Simulation summary

## pristine Au(111), ordered monolayer of the phosphonic acid C12H27O3P (R-PO(OH)2 → RPO3* + H2, R = dodecyl), 4.58 × 10¹⁴ molecules/cm², 1 per cell
rev-vdW-DF2 results
remark: this kind of calculation missed its lab check; without the herringbone reconstruction
monolayer thickness (from the uncoated surface's top atom to the molecules', not counting H): 15.1 Å

## bare α-Al2O3(0001), ordered monolayer of the carboxylic acid C12H22O2 (R-COOH → RCOO* + H*, R = undec-10-enyl, H* on a surface anion), 2.56 molecules per nm², 1 per cell
rev-vdW-DF2 results
remark: this kind of calculation missed its lab check
monolayer thickness (from the uncoated surface's top atom to the molecules', not counting H): 9.1 Å

## bare (111)-oriented Cu$_2$O surface, ordered monolayer of the amine C12H27N (R-NH2 → RNH2*, R = dodecyl), 3.23 × 10¹⁴ molecules/cm², 1 per cell
rev-vdW-DF2 results
remark: this kind of calculation missed its lab check; a non-stoichiometric surface may be more stable; includes a rearrangement of the surface
monolayer thickness (from the uncoated surface's top atom to the molecules', not counting H): 10.4 Å

## adsorbate-free monoclinic WO$_3$(001) surface, ordered monolayer of the alcohol C8H18O (R-OH → RO* + H*, R = octyl, H* on a surface anion), 1.84 × 10¹⁴ molecules/cm², 1 per cell
rev-vdW-DF2 results
remark: this kind of calculation missed its lab check; protons moved, so the layer isn't quite the equation's product
monolayer thickness (from the uncoated surface's top atom to the molecules', not counting H): 3.6 Å

## pristine W(110), ordered monolayer of the thiol C12H26S (R-SH → RS* + ½ H2, R = dodecyl), 4.04 × 10¹⁴ molecules/cm², 2 per cell
rev-vdW-DF2 results
remark: this kind of calculation missed its lab check
monolayer thickness (from the uncoated surface's top atom to the molecules', not counting H): 12.8 Å

## pristine Pt(111), ordered monolayer of the thiol C8H18S (R-SH → RS* + ½ H2, R = octyl), 3.75 × 10¹⁴ molecules/cm², 1 per cell
rev-vdW-DF2 results
remark: this kind of calculation missed its lab check
monolayer thickness (from the uncoated surface's top atom to the molecules', not counting H): 8.7 Å

## bare Ru(0001), ordered monolayer of the carboxylic acid C12H24O2 (R-COOH → RCOO* + ½ H2, R = undecyl), 3.97 molecules per nm², 1 per cell
rev-vdW-DF2 results
remark: this kind of calculation missed its lab check
monolayer thickness (from the uncoated surface's top atom to the molecules', not counting H): 12.8 Å

## bare monoclinic HfO2(001), ordered monolayer of the thiol C11H24OS (R-SH → RS* + H*, R = 11-hydroxyundecyl, H* on a surface anion), 3.79 molecules per nm², 1 per cell
rev-vdW-DF2 results
remark: this kind of calculation missed its lab check
monolayer thickness (from the uncoated surface's top atom to the molecules', not counting H): 11.1 Å

## bare Cu(100), ordered monolayer of the carboxylic acid C3H6O2 (R-COOH → RCOO* + ½ H2, R = ethyl), 3.94 molecules per nm², 1 per cell
rev-vdW-DF2 results
remark: this kind of calculation missed its lab check
monolayer thickness (from the uncoated surface's top atom to the molecules', not counting H): 3.7 Å

## pristine Mo(110), ordered monolayer of the thiol C18H38S (R-SH → RS* + ½ H2, R = octadecyl), 4.77 × 10¹⁴ molecules/cm², 1 per cell
rev-vdW-DF2 results
remark: this kind of calculation missed its lab check
monolayer thickness (from the uncoated surface's top atom to the molecules', not counting H): 21.2 Å

## clean anatase TiO$_2$(101) surface, ordered monolayer of the alcohol C12H26O (R-OH → RO* + H*, R = dodecyl, H* on a surface anion), 2.58 × 10¹⁴ molecules/cm², 1 per cell
rev-vdW-DF2 results
remark: this kind of calculation missed its lab check; protons moved, so the layer isn't quite the equation's product
monolayer thickness (from the uncoated surface's top atom to the molecules', not counting H): 8.1 Å

## pristine Co(0001), ordered monolayer of the thiol C4H10S (R-SH → RS* + ½ H2, R = butyl), 3.81 × 10¹⁴ molecules/cm², 1 per cell
rev-vdW-DF2 results
remark: this kind of calculation missed its lab check
monolayer thickness (from the uncoated surface's top atom to the molecules', not counting H): 5.1 Å